DFT results

formula, symmetry, theory, result
Ta3YS6, P6322, r2SCAN+rVV10, incompressibility 99 GPa
NdKO2, P63/mmc, r2SCAN+rVV10, maximum phonon frequency ω_max at the Gamma point (no NAC) 469 cm⁻¹; frequency of the most intense IR-active mode 232 cm⁻¹; relative contribution of the strongest band to the total infrared intensity 79 %; band strength A of the most intense infrared absorption 2114 km/mol per formula unit; summed intensity of all IR-active modes per unit volume 38.17 km/mol per Å³